the relaxation of a second structure type (r²SCAN+rVV10) gives half-Heusler YPdSb (space group F-43m) a calculated change of the functional's gap to the PbFCl-type form of -0.28 eV and a change of volume to the PbFCl-type form of -4.2 %.
the relaxation of a second structure type (r²SCAN) gives cubic CePtBi (space group F-43m) a calculated change of the functional's gap to the PbFCl-type form of -0.13 eV and a change of volume to the PbFCl-type form of -0.30 %.
the relaxation of a second structure type (r²SCAN) gives cubic ZrRhSb (space group F-43m) a calculated change of the functional's gap to the PbFCl-type form of -1.30 eV and a change of volume to the PbFCl-type form of -6.5 %.
the relaxation of a second structure type (r²SCAN) predicts that ThRhSb (space group F-43m) has a calculated change of the functional's gap to the PbFCl-type form of -0.91 eV and a change of volume to the PbFCl-type form of -4.2 %.